Calculated properties

ordered Sc0.1Ga0.1Al0.8N (space group C2/m) was studied in HSE, where its avg. distance from Ga to its 6 NNs equals 2.077 Å and its avg. distance from Sc to its 6 NNs equals 2.136 Å.